First-principles data

crystal  symmetry  system  method  remark  result  measured
orthorhombic Ba1 S4 W1  Pnna  -  r2SCAN  -  bulk modulus K 24 GPa  -
tetragonal Au4 Sn4 Th3(100) slab  I4̄2m  -  r2SCAN  -  surface energy γ 0.92 J/m²  -
cubic Li1 Zn4 Zr3  Im3̄m  -  r2SCAN  -  formation energy from the elements -0.23 eV atom⁻¹  -
rhombohedral In1 S1 Si1  R3̄m  -  the RPA on parting layers (on PBEsol's orbitals, with optB86b-vdW's spacing and relaxation)  -  RPA exfoliation energy 14.9 meV/Å²  -
orthorhombic Fe1 Ni1 Pt1  Imm2  -  r2SCAN, harmonic  -  lowest optical phonon frequency ω_opt(Γ) in r2SCAN (< 0 if imaginary) 137 cm⁻¹; r2SCAN maximum zone-center phonon frequency without the nonanalytic correction 231 cm⁻¹; lowest r2SCAN phonon frequency at zone-boundary points q = G/2 (negative if imaginary) 58 cm⁻¹; largest-magnitude imaginary frequency in the r2SCAN phonon spectrum (shown as negative, 0 if none) 0 cm⁻¹; highest r2SCAN phonon frequency 276 cm⁻¹; mean phonon wavenumber at the r²SCAN level 167 cm⁻¹  -
monoclinic Mg1 Nb2 O4  Pm  -  r2SCAN  -  atomic volume 11.2 Å^3/atom  -
cubic Cu4 Li1 Sb1  F4̄3m  -  r2SCAN  -  bulk modulus K 105 GPa  -
monoclinic Be5 Cd2 Hg3 Te10  C2  -  r2SCAN  -  electronic part of the relative permittivity at the r²SCAN level 8.55  -
cubic Au6 Ni1 Zn1  Fm3̄m  -  r2SCAN  -  computed band gap 0.00 eV  -
cubic Ir2 Li1 V1(110) slab  Fm3̄m  -  r2SCAN+rVV10  -  work function Φ 4.25 eV  -
chalcopyrite BeSiAs₂(102) slab  I4̄2d  -  r2SCAN+rVV10  -  surface energy γ 1.20 J/m²  -
monoclinic As1 Mn1 O4  P2₁/c  -  r2SCAN  -  bulk modulus K 73 GPa  -
orthorhombic O6 Sc4 Sr1  Cmcm  -  r2SCAN  -  atomic volume 12.1 Å^3/atom  -
tetragonal Be2 Ge1 P4 Si1  I4̄  -  derived from a search for surface states (r2SCAN)  may differ on a face or cut of like energy  semilocal Eg(surface)/Eg(bulk) 70 %  -
BeSnP2  I-42d  -  r2SCAN+rVV10  -  shear modulus μ 55 GPa; Young's modulus 135 GPa  -
monoclinic Cl4 Zr1  P2/c  -  r2SCAN+rVV10  -  formation energy from the elements -2.16 eV atom⁻¹  formation enthalpy -980.5 kJ/mol (single crystal, 298 K)
tetragonal Ge7 Ni16 Ta4 V2  I4/mmm  -  r2SCAN  -  maximum local magnetic moment 1.97 μB; Js 0.00 T; abs((N_↑ − N_↓)/(N_↑ + N_↓)) at EF 0.00 %; energy change from FM to the most stable non-FM ordering -11.2 meV per magnetic atom  -
rhombohedral Na2 S4 W3  R3̄  -  r2SCAN  -  formation energy from the elements -0.77 eV atom⁻¹  -
trigonal Ge4 Se3 Te1  P3m1  -  r2SCAN  -  formation energy from the elements -0.18 eV atom⁻¹  -
orthorhombic Gd3 O7 Ru1  Cmcm  -  HSE06  -  computed smallest direct gap 2.42 eV; computed Eg (with SOC) 2.12 eV  -
LuYAl2O6  Pmn21  -  HSE06  -  atomic volume 10.0 Å^3/atom  -
monoclinic C12 W1 Zr11  C2/m  slab: large  RPBE  -  E_ads(H) from RPBE -0.42 eV  -
Ca2Pd2Sb  Immm  -  r2SCAN  -  bulk modulus K 74 GPa  -
triclinic Al3 In4 Mg1 N12 Sb1 Sn1 Zn2  P1  -  r2SCAN+rVV10  -  shear modulus μ 76 GPa; Young's modulus 196 GPa  -
triclinic Cu1 O48 Re1 Sr23 W7  P1  -  the Bethe-Salpeter equation (on r2SCAN's bands)  -  BSE binding energy of the lowest singlet exciton 0.574 eV; exciton singlet–triplet splitting 0.700 meV  -
tetragonal Pd1 Ta1 W2(111) slab  P4₂/mmc  -  r2SCAN  -  surface energy γ 2.71 J/m²  -
Li2Ca2MgSiN4  P21/m  -  r2SCAN  -  computed smallest direct gap 2.61 eV  -
trigonal Mn1 O6 Pb1 Te1  P312  -  r2SCAN+U  -  bulk modulus K 111 GPa  -
V5O6  C2/c  -  HSE06  -  atomic volume 10.2 Å^3/atom  -
tetragonal Hg3 Na2 Y2  P4/mmm  -  r2SCAN+rVV10  -  atomic volume 26.1 Å^3/atom  -
hexagonal Mo1 N4 Si2  P6₃/mmc  -  HSE06  -  computed band gap 2.26 eV  Mo1 N4 Si2 (P-6m2): band gap 1.94 eV (film, 2D layer grown by CVD)
Cu15PdGa16Se16S15I  P1  -  r2SCANh  -  formation energy from the elements -0.65 eV atom⁻¹  -